{"compound": "Pb2 S1 Se1", "system": "isolated sheet", "method": "LDA", "remark": "doubtful: it includes the strain energy of another functional's geometry", "ΔE_mix vs. isostructural 2D PbSe and 2D PbS [meV atom⁻¹]": 0.960}
{"compound": "Pb4SeS3", "system": "sheet", "method": "PET-OMAD-S (machine-learned potential)", "remark": "doubtful: the cell and its end members may not have kept one structure", "ΔE_mix vs. isostructural 2D PbSe and 2D PbS [meV atom⁻¹]": 1.216}
{"compound": "Pb8 S7 Se1", "system": "isolated sheet", "method": "revTPSS", "remark": "doubtful: the cell and its end members may not have kept one structure", "ΔE_mix vs. isostructural 2D PbSe and 2D PbS [meV atom⁻¹]": 2.608}
{"compound": "Pb4 S1 Se3", "system": "isolated sheet", "method": "LDA", "remark": "doubtful: it includes the strain energy of another functional's geometry", "ΔE_mix vs. isostructural 2D PbSe and 2D PbS [meV atom⁻¹]": 7.433}